Calculated properties

CdTe, point defect Si_i | DD-RSH-CAM (remark: a charge may not be stable; a lower state may be missing; the guest may have taken a host atom's site; spin-orbit coupling matters here, and is left out; this method missed its lab check) | (4+/2+) charge transition level above the VBM 0.24 eV | (4+/2+) charge transition level below the CBM 1.73 eV
Ge, point defect W_Ge, net spin 2 μB at charge 0 and 1 μB at charge -1 | HISS (remark: the spin is unsure; this method missed its lab check) | (0/-) charge transition level above the VBM 0.97 eV | (0/-) charge transition level below the CBM 0.10 eV
rhombohedral Bi2Se3 (R-3m), Ge on Se's site, on the 6c site with 3 Bi neighbours at a mean 2.85 Å | HSE06 (remark: spin-orbit coupling matters here, and is left out; a charge may not be stable; this method missed its lab check) | (0/2-) charge transition level above the VBM 0.72 eV | (0/2-) charge transition level below the CBM 0.12 eV
AlN, Ge_Al-Mg_Al pair, in its lowest form at each charge | DD-r2SCAN (remark: the pair may not be bound; not checked against measurements) | (0/2-) charge transition level above the VBM 5.81 eV | pressure coefficient of the (0/-2) charge transition level with respect to the valence band edge 30 meV/GPa | rate of change with pressure of EC − ET for the (0/-2) level 14 meV/GPa
4H-SiC, Ge_Si-Mg_Si pair, on the hexagonal site of Si and the quasi-cubic site of Si, net spin 3 μB at charge +1 and 2 μB at charge 0 | HISS (remark: the pair isn't bound at some charges; this method missed its lab check) | (+/0) charge transition level above the VBM 0.54 eV | (+/0) charge transition level below the CBM 3.14 eV
cubic Y2O3 (Ia-3), interstitial Mn | HSE06 (remark: a lower state may be missing; less sure for a partly filled d or f shell; a charge may not be stable; the host's gap may be too narrow; this method missed its lab check) | (+/0) charge transition level above the VBM 4.86 eV | (+/0) charge transition level below the CBM 0.80 eV | (0/-) charge transition level above the VBM 5.09 eV | (0/-) charge transition level below the CBM 0.56 eV
Si, Ge_Si-C_i pair, net spin 1 μB at charge +1 and 0 μB at charge 0 | DD-r2SCAN | (+/0) charge transition level above the VBM 0.33 eV | (+/0) charge transition level below the CBM 0.82 eV
AlInP2 (P-4m2, no. 115), point defect C_Al | HSE06 (remark: a charge may not be stable; this method missed its lab check) | (+/0) charge transition level above the VBM 1.38 eV | (+/0) charge transition level below the CBM 0.89 eV | (0/-) charge transition level above the VBM 1.50 eV | (0/-) charge transition level below the CBM 0.77 eV
HfZrO4 (P-1), Sc on Zr's site, an ordered alloy | DD-RSH-CAM (remark: less sure for a partly filled d or f shell; this method missed its lab check) | (2+/+) charge transition level above the VBM 1.08 eV | (2+/+) charge transition level below the CBM 5.45 eV | (+/-) charge transition level above the VBM 1.69 eV | (+/-) charge transition level below the CBM 4.84 eV
orthorhombic Sb2Se3 (Pnma), Sn on Sb's site, on the 4c site with 5 Se neighbours at a mean 2.84 Å | HSE06 (remark: not checked against measurements) | (+/-) charge transition level above the VBM 0.50 eV | (+/-) charge transition level below the CBM 0.94 eV
normal spinel Al2MgO4, point defect Ag_i | r2SCAN with HSE06 band edges (remark: a lower state may be missing; less sure for a partly filled d or f shell; the host's gap may be too narrow) | (2+/+) charge transition level above the VBM 1.71 eV | (2+/+) charge transition level below the CBM 5.47 eV | (+/-) charge transition level above the VBM 6.42 eV | (+/-) charge transition level below the CBM 0.77 eV
quartz (SiO2) (P3221, no. 154), B_Si-Ga_Si pair, in its lowest form at each charge | r2SCAN (remark: the pair may not be bound; not checked against measurements) | (-/2-) charge transition level above the VBM 2.81 eV | pressure coefficient of the (-1/-2) charge transition level with respect to the valence band edge -10 meV/GPa | rate of change with pressure of EC − ET for the (-1/-2) level 103 meV/GPa
tetragonal GeO2, vanadium substitutional on Ge, net spin 1 μB at charge 0 and 2 μB at charge -1 | HISS (remark: this method missed its lab check) | (0/-) charge transition level above the VBM 2.86 eV | (0/-) charge transition level below the CBM 2.17 eV
cubic diamond (C), S_C-Va_C pair, net spin 1 μB at charge -1 and 0 μB at charge -2 | r2SCAN (remark: this method missed its lab check) | (-/2-) charge transition level above the VBM 4.00 eV | (-/2-) charge transition level below the CBM 0.36 eV
rhombohedral BaTiO3 (R3m), P on O's site | r2SCAN with HSE06 band edges (remark: an unsure finite-size correction; the host's gap is unsure; this method missed its lab check) | (7+/5+) charge transition level above the VBM 1.64 eV | (7+/5+) charge transition level below the CBM 2.32 eV | (5+/3+) charge transition level above the VBM 2.47 eV | (5+/3+) charge transition level below the CBM 1.49 eV
ZnSe, point defect Nb_Zn | r2SCAN with HSE06 band edges (remark: less sure for a partly filled d or f shell; the host's gap may be too narrow) | (2+/+) charge transition level above the VBM 0.49 eV | (2+/+) charge transition level below the CBM 1.93 eV | (+/0) charge transition level above the VBM 2.23 eV | (+/0) charge transition level below the CBM 0.19 eV